Calculated properties

Q: What does ωB97X-D3(BJ) give for the transition state of the gas-phase oxygen transfer MoO2(acac)2 + CO → MoO(acac)2 + CO2 (singlet path; acac: acetylacetonate) (remark: spin-contaminated)?
A: The interatomic distance R(Mo-O) of the cleaving bond is 1.81 angstrom, the MBO of the breaking Mo–O bond is 1.25, the r(C–O) for the bond being formed is 1.67 angstrom and the Mayer bond order of the developing carbon–oxygen bond is 0.51.

Task: estimate the ωB97X-D3(BJ) result for gaseous MoOCl⁺ (triplet, cation of: chlorooxomolybdenum).
Answer: Mo–O distance 1.610 angstrom, Mo–Cl distance 2.201 angstrom and ∠Cl–Mo–O 120 deg

Q: What does PBE0-D3(BJ) give for gaseous MoO(NMe2)4?
A: The Mo-O internuclear separation (center-ligand) is 1.684 angstrom, the shortest Mo–N bond distance between the central atom and a ligand is 1.960 angstrom, the longest Mo-N bond length, centre to ligand is 2.020 angstrom, the central Mo atomic charge from intrinsic atomic orbitals is 1.58 e and the net Bader charge on the Mo center is 2.49 e.

Task: estimate the ωB97X-D3(BJ) result for the gas-phase protolysis Mo(CH2CHCH2)Cp(CO)2 + HCOOH → Mo(CH2CHCH2)(HCOO)(CO)2 + CpH.
Answer: r_Mo–O (new bond in product 1) 2.15 angstrom, Mayer bond order of the new Mo-O bond in the first product 0.85, net atomic charge of Mo in the first product by Hirshfeld partitioning 0.52 e, interatomic distance R(H-C) of the newly created bond in the second product 1.11 angstrom and second-product Mayer bond order for the newly created H–C bond 0.92